Computed values

[GGA-PBEsol] CaPbHf₂O₆ (space group P4mm, #99): formation energy = -3.02 eV/atom
[GGA-PBE] AuInTe₂ (space group P3m1, #156): formation energy = -0.28 eV/atom
[PET-OMAD-S (machine-learned potential)] Ge₂Sb₂Te₅ (space group R3m, #160) (remark: doubtful: it includes the strain energy of another functional's geometry): formation energy = -0.09 eV/atom [lab value: Ge2Sb2Te5 (layered tetradymite-like, P-3m1): formation enthalpy -96.16 kJ/mol (298 K, silver-saturated, extrapolated from 455-505 K, EMF of galvanic cells)]
[GGA-PBEsol] RuCoPtNi (space group Pmm2, #25): formation energy = 0.04 eV/atom
[SevenNet-l3i5 (machine-learned potential)] Pb2ZrSnO6 (space group P4/mmm): formation energy = -1.88 eV/atom
[GGA-PBE] V3Cr2Ga6 (space group Pmmn): formation energy = -0.08 eV/atom
[GGA-PBEsol] PbSnO3 (space group Amm2): formation energy = -1.46 eV/atom
[GGA-PBE] AuCuCl₂ (space group P4/mmm, #123): formation energy = -0.03 eV/atom
[GGA-PBE] Mo₂FeCo₃Ga₂ (space group Pn3̄m, #224): formation energy = -0.07 eV/atom
[GGA-PBEsol] MgCd₂ZnSe₄ (space group Cm, #8): formation energy = -0.73 eV/atom
[LAK] SiSn (space group P6₃/mmc, #194) (remark: doubtful: it includes the strain energy of another functional's geometry): formation energy = 0.72 eV/atom
[MACE-MPA-0 (machine-learned potential)] Cu₂ZrSiO₆ (space group R3, #146): formation energy = -1.98 eV/atom
[DFT-LDA] Ti₂IrPtSi₄ (space group Pm, #6): formation energy = -0.65 eV/atom
[GGA-PBEsol] ScAlP₂ (space group P4/mmm, #123): formation energy = -0.86 eV/atom
[GGA-PBE] TiGe₂O₆ (space group C222, #21): formation energy = -2.07 eV/atom
[GGA-PBEsol] AgSi₃ (space group P6₃/mmc, #194): formation energy = 0.46 eV/atom
[GGA-PBEsol] anatase TiO2 (space group I41/amd) (remark: doubtful: it includes the strain energy of another functional's geometry): formation energy = -3.15 eV/atom [lab value: formation enthalpy -939.7 kJ/mol (anatase, 298 K)]
[rev-vdW-DF2] AlB₃N₂P₂ (space group P6̄m2, #187): formation energy = -0.13 eV/atom
[MACE-MPA-0 (machine-learned potential)] δ-WN: formation energy = -0.26 eV/atom [lab value: formation enthalpy -24.5 kJ/mol (δ, WC-type, 298 K)]
[GGA-PBE] Ba₃HfSn₂O₉ (space group P4/mmm, #123): formation energy = -2.61 eV/atom
[DFT-LDA] Cd₂ZnS₂Se (space group Cm, #8): formation energy = -0.68 eV/atom
[r²SCAN] CdSn₃Te₄ (space group Pm3̄m, #221) (remark: doubtful: it includes the strain energy of another functional's geometry): formation energy = -0.30 eV/atom
[GGA-PBEsol] CoSn (space group Pm3̄m, #221): formation energy = 0.08 eV/atom [lab value: CoSn (P6/mmm): formation enthalpy -7 kcal/mol (298 K)]
[GGA-PBEsol] Fe₂CoNi₂ (space group I4mm, #107): formation energy = 0.06 eV/atom